Calculated properties

orthorhombic Co<sub>4</sub>NiSi<sub>10</sub> (space group Immm), (001)-plane biaxial strain: +0.8% | DFT-LDA | mean density of states in a window of roughly ±0.4 eV centred on E<sub>F</sub> 0.302 states/eV per atom
tetragonal HfZr<sub>2</sub>VS<sub>8</sub> (space group P-4m2) | DFT (PBE) (remark: doubtful) | mean density of states in a window of roughly ±0.4 eV centred on E<sub>F</sub> 0.288 states/eV per atom | spin polarization around the Fermi energy 66.47 %
hexagonal ordered Nb<sub>0.5</sub>Ta<sub>0.5</sub>N (space group P-6m2), -1.5% (0001) biaxial strain, out-of-plane dimension fixed | DFT (PBEsol) | mean density of states in a window of roughly ±0.4 eV centred on E<sub>F</sub> 0.180 states/eV per atom
cubic Zr<sub>3</sub>Cu<sub>2</sub>Zn (space group Fd-3m), under 9 GPa pressure | DFT (PBEsol) | mean density of states in a window of roughly ±0.4 eV centred on E<sub>F</sub> 0.934 states/eV per atom
Mo2SiGe3 (space group Pm), at 15 GPa | DFT (PBE) | mean density of states in a window of roughly ±0.4 eV centred on E<sub>F</sub> 0.123 states/eV per atom
Ta3Ru2Rh2Co5 (space group Pmm2) | DFT (PBE) | mean density of states in a window of roughly ±0.4 eV centred on E<sub>F</sub> 1.014 states/eV per atom
tetragonal TiNiCu<sub>2</sub>Al<sub>8</sub> (space group P422) | TPSS | mean density of states in a window of roughly ±0.4 eV centred on E<sub>F</sub> 0.443 states/eV per atom
Pd2PtCo3O6 (space group C2/m), +1.5% biaxial strain in the (010) plane, other dimensions held | DFT (PBEsol) | mean density of states in a window of roughly ±0.4 eV centred on E<sub>F</sub> 0.344 states/eV per atom | energy relative to the unstrained structure 8.571 meV/atom | ⟨σ<sub>∥</sub>⟩ (tension positive) 8.733 GPa
hexagonal Nb<sub>2</sub>WMoS<sub>8</sub> (space group P-6m2), uniaxial strain ε = +0.5% along [11-20] | GFN1-xTB (tight binding) (remark: doubtful: it relaxed to a cell whose proportions differ from the given one's by over 8%) | mean density of states in a window of roughly ±0.4 eV centred on E<sub>F</sub> 0.484 states/eV per atom | energy relative to the unstrained structure 0.204 meV/atom | uniaxial stress (tension positive) 0.636 GPa
mu-Nb<sub>6</sub>Fe<sub>7</sub>, +2% (0001) biaxial strain, out-of-plane dimension fixed | DFT (PBE) | mean density of states in a window of roughly ±0.4 eV centred on E<sub>F</sub> 1.210 states/eV per atom | spin polarization around the Fermi energy -6.59 % | largest single-site spin moment (m<sub>max</sub>) 1.756 μ_B | ⟨σ<sub>∥</sub>⟩ (tension positive) 8.192 GPa
trigonal Si<sub>6</sub>CGe<sub>5</sub> (space group P3m1) | DFT (PBE) | mean density of states in a window of roughly ±0.4 eV centred on E<sub>F</sub> 0.080 states/eV per atom
Nb2O2F3 (space group C2/c) | r2SCAN meta-GGA (remark: doubtful) | mean density of states in a window of roughly ±0.4 eV centred on E<sub>F</sub> 0.380 states/eV per atom
orthorhombic Pt<sub>2</sub>Si (space group Pnma), constrained to the Ni<sub>2</sub>Si lattice | DFT (PBE) | mean density of states in a window of roughly ±0.4 eV centred on E<sub>F</sub> 0.264 states/eV per atom
cubic TaCo (space group Pm-3m) | r2SCAN meta-GGA | mean density of states in a window of roughly ±0.4 eV centred on E<sub>F</sub> 0.433 states/eV per atom | largest single-site spin moment (m<sub>max</sub>) 1.633 μ_B
orthorhombic WV<sub>3</sub>O<sub>8</sub> (space group Pmmm), +4.5% [010]/[001] shear strain | DFT (PBE) | mean density of states in a window of roughly ±0.4 eV centred on E<sub>F</sub> 0.513 states/eV per atom | spin polarization around the Fermi energy 72.13 % | largest single-site spin moment (m<sub>max</sub>) 1.557 μ_B | energy relative to the unstrained structure 3.343 meV/atom | shear stress 2.314 GPa
trigonal CaMn<sub>2</sub>P<sub>2</sub> (space group P-3m1), alternating spin-up and spin-down (11-20) planes | r2SCAN meta-GGA | mean density of states in a window of roughly ±0.4 eV centred on E<sub>F</sub> 0.260 states/eV per atom | largest single-site spin moment (m<sub>max</sub>) 3.269 μ_B
hexagonal V<sub>4</sub>CP<sub>2</sub> (space group P-62m), uniaxial strain ε = -4.5% along [11-20] | DFT (PBE) | mean density of states in a window of roughly ±0.4 eV centred on E<sub>F</sub> 0.627 states/eV per atom | energy relative to the unstrained structure 23.71 meV/atom | uniaxial stress (tension positive) -14.82 GPa
orthorhombic TaW<sub>3</sub>Se<sub>8</sub> (space group Imm2) | rev-vdW-DF2 (remark: doubtful) | mean density of states in a window of roughly ±0.4 eV centred on E<sub>F</sub> 0.262 states/eV per atom
hexagonal ZrCo<sub>6</sub>Ge<sub>6</sub> (space group P6/mmm), +4.5% [0001]/[1-100] shear strain | PW91 | mean density of states in a window of roughly ±0.4 eV centred on E<sub>F</sub> 0.760 states/eV per atom
GeWO5 (space group Amm2) | DFT (PBE) (remark: doubtful) | mean density of states in a window of roughly ±0.4 eV centred on E<sub>F</sub> 0.111 states/eV per atom
hexagonal Au<sub>2</sub>V<sub>3</sub>S<sub>6</sub>Te (space group P-62m) | rSCAN (remark: doubtful: the average over energy may be far from the value at the Fermi level itself, and can even change the other way) | mean density of states in a window of roughly ±0.4 eV centred on E<sub>F</sub> 0.419 states/eV per atom
monoclinic Pt<sub>2</sub>Pd<sub>2</sub>GeSi (space group Cm) | DFT (PBE) | mean density of states in a window of roughly ±0.4 eV centred on E<sub>F</sub> 0.333 states/eV per atom
RbRe2O6 (space group Fd-3m) | RPBE | mean density of states in a window of roughly ±0.4 eV centred on E<sub>F</sub> 0.548 states/eV per atom | spin polarization around the Fermi energy 5.74 % | largest single-site spin moment (m<sub>max</sub>) 0.743 μ_B
trigonal Sn<sub>3</sub>Pb<sub>3</sub>C<sub>4</sub>Ge<sub>2</sub> (space group P3m1) | rev-vdW-DF2 | mean density of states in a window of roughly ±0.4 eV centred on E<sub>F</sub> 0.235 states/eV per atom
orthorhombic Ca<sub>3</sub>Ga<sub>8</sub> (space group Immm), (001)-plane biaxial strain: -1% | DFT (PBEsol) | mean density of states in a window of roughly ±0.4 eV centred on E<sub>F</sub> 0.348 states/eV per atom | energy relative to the unstrained structure 1.602 meV/atom | ⟨σ<sub>∥</sub>⟩ (tension positive) -1.298 GPa
Co3NiSi8 (space group Cmmm) | DFT (PBEsol) | mean density of states in a window of roughly ±0.4 eV centred on E<sub>F</sub> 0.265 states/eV per atom
Ti6Co3Al7 (space group Pmm2) | DFT (PBE) | mean density of states in a window of roughly ±0.4 eV centred on E<sub>F</sub> 0.915 states/eV per atom | spin polarization around the Fermi energy 1.47 % | largest single-site spin moment (m<sub>max</sub>) 0.337 μ_B
tetragonal HfMn<sub>4</sub>Al<sub>8</sub> (space group I4/mmm) | DFT (PBE) | mean density of states in a window of roughly ±0.4 eV centred on E<sub>F</sub> 0.657 states/eV per atom
SiNb2N3 (space group P-3m1) | PBEsol+SOC | mean density of states in a window of roughly ±0.4 eV centred on E<sub>F</sub> 0.332 states/eV per atom
monoclinic Nb<sub>3</sub>AsP<sub>2</sub> (space group Cm), (010)-plane biaxial strain: +1% | LAK (remark: doubtful: the average over energy may be far from the value at the Fermi level itself, and can even change the other way) | mean density of states in a window of roughly ±0.4 eV centred on E<sub>F</sub> 0.243 states/eV per atom
orthorhombic Fe<sub>3</sub>Co<sub>2</sub>Ni<sub>7</sub> (space group Amm2), +2% strain along [001], no Poisson relaxation | DFT (PBEsol) | mean density of states in a window of roughly ±0.4 eV centred on E<sub>F</sub> 0.836 states/eV per atom | spin polarization around the Fermi energy -52.26 % | largest single-site spin moment (m<sub>max</sub>) 2.773 μ_B | uniaxial stress (tension positive) 7.341 GPa
InB5N2Sb4 (space group P3m1) | WC | mean density of states in a window of roughly ±0.4 eV centred on E<sub>F</sub> 0.137 states/eV per atom